Simulation summary

We ran r²SCAN+rVV10 on wurtzite lithium bromide and found that its bulk modulus is 22 GPa. In experiments on LiBr (Fm-3m), the bulk modulus is 24.3 GPa (piston volume).
We ran r²SCANh on Cu3SiO4 (P4/n, no. 85) and found that its calculated energy band gap is 1.28 eV.
We ran r²SCAN+D4 on MoBrCl3 (C2/m, no. 12) and found that its cell volume per atom is 24.7 Å3/atom.
When Cd4BeTe5 (Imm2, no. 44) is calculated with r²SCAN+rVV10, the formation enthalpy is -0.48 eV/atom.
When cubic perovskite potassium magnesium hydride is calculated with DFT-HSE06, the calculated lowest direct bandgap is 5.88 eV.
When Tl2B2Se7 (C2/c) is calculated with derived from G₀W₀@r²SCAN, the calculated smallest direct gap from G₀W₀, neglecting the electron–hole interaction is 2.54 eV.
When Th3Pd2Ge4 (C2/m) is calculated with DFT-r2SCAN, the calculated energy band gap is 0.00 eV.
We ran DFT-r2SCAN on the Na4VO4(100) surface (P-1, no. 2) and found that its γ_surf is 0.55 J/m2.
We ran DFT-PBEsol on the (211) surface of Nb3Ni3C (Fd-3m) (no spin) and found that its γ_surf is 2.68 J/m2.
We ran r²SCAN+U+rVV10 on K2Cu(SO4)2·6H2O (P21/c, no. 14) and found that its crystal density is 2.34 g/cm³ and its signed distance to the hull of all other phases (positive above) is -3 meV per atom. Experimentally, it has a density of 2.22 g/cm³ (298 K).
We ran DFT-HSE06 on SnVO4 (I41md, no. 109) and found that its calculated lowest direct bandgap is 2.58 eV.
We ran DFT-r2SCAN on WC-type ZrSe and found that its crystal density is 7.02 g/cm³, its signed distance to the hull of all other phases (positive above) is -141 meV per atom, its cohesive energy is 5.66 eV/atom and its density of states at the Fermi energy is 0.08 per eV per atom.
When Zr3Co2Zn (P4/mmm) is calculated with DFT-r2SCAN, the crystal density is 7.37 g/cm³, the signed distance to the hull of all other phases (positive above) is 10 meV per atom, the cohesive energy is 4.96 eV/atom and the density of states at the Fermi energy is 0.43 per eV per atom.
We ran DFT-HSE06 on stannite Cu2CdSiTe4 (I-42m) and found that its formation enthalpy is -0.31 eV/atom.
When CoSbAs (P21/c) is calculated with DFT-r2SCAN, the bulk modulus is 124 GPa.
We ran DFT-r2SCAN on HfCoGe2 (Pbam, no. 55) and found that its calculated energy band gap is 0.00 eV.
We ran the RPA on formation and cohesion (on r²SCAN's orbitals) on C49 HfSi2 (Cmcm) and found that its cohesive energy E_coh from ACFDT-RPA is 5.57 eV/atom and its ΔEf^RPA is -0.48 eV/atom.
We ran CCSD(T) on pairs of molecules (with Hartree-Fock, MP2 and D4 for the rest) on C4H4N2 (Pnnm) and found that its E_latt from CCSD(T) is 60.6 kJ mol⁻¹.
When Ca3Bi2Te6 (R-3m, no. 166) is calculated with r²SCAN+U, the net spin moment is 0.00 μB per atom.
When Bi2HgO5 (Pbca) is calculated with DFT-HSE06, the calculated energy band gap is 1.26 eV.
We ran DFT-r2SCAN on the BaPd3P2(20-1) surface (C2/m, no. 12) and found that its E_vac − EF is 3.33 eV.
When PbCuAsO4 (P-1, no. 2) is calculated with r²SCAN+U, the crystal density is 6.33 g/cm³ and the signed distance to the hull of all other phases (positive above) is -2 meV per atom.
When orthorhombic barium fluoride (Pnma, no. 62) is calculated with DFT-r2SCAN, the elastic shear modulus is 21 GPa and the Young's modulus is 56 GPa. As measured, BaF2 (Fm-3m) has a Young's modulus of 65.6 GPa. As measured, BaF2 (fluorite, Fm-3m) has a shear modulus of 25.5 GPa (298 K, Hill average, pulse superposition).
We ran DFT-r2SCAN on the NaBaBi(10-11) surface (P-62m, no. 189) and found that its γ_surf is 0.50 J/m2.
We ran DFT-r2SCAN on Tb4Rh7Sb6 (Im-3m) (remark: 4f moments left out) and found that its net spin moment is 0.00 μB per atom.
When Sr2AlSbO6 (Fm-3m) is calculated with derived from diffusion Monte Carlo on cohesion (with LDA's fixed nodes) and from the RPA on formation and cohesion (on r²SCAN's orbitals), the RPA underestimation of the cohesive energy is 0.27 eV/atom.
When Cu2SiSeS2 (Imm2, no. 44) is calculated with DFT-HSE06, the calculated energy band gap is 1.27 eV.
When Fe5Ir (Cmmm) is calculated with DFT-r2SCAN, the bulk modulus is 202 GPa.
When the hexagonal antiperovskite Ba3SbN(21-30) surface (P63/mmc, no. 194) is calculated with DFT-r2SCAN (remark: perhaps lowered by a distortion), the γ_surf is 0.55 J/m2.
We ran DFT-r2SCAN on ScIn(BO3)2 (R-3, no. 148) and found that its bulk modulus is 175 GPa.
We ran DFT-r2SCAN on Ba2Zr7O16 (R-3, no. 148) and found that its calculated energy band gap is 4.35 eV.
When alpha-aluminum trifluoride is calculated with DFT-HSE06, the calculated energy band gap is 10.52 eV. Experimentally, it has a band gap of 11.0 eV (approximate value).